compound & system & functional & electronic density of states near the Fermi level (within about 0.4 eV) [states/eV per atom] \\
\hline
A15 Nb$_{3}$Sn & palladium atom occupying a niobium lattice site, site fraction 1/24 & DFT-PBEsol & 0.969 \\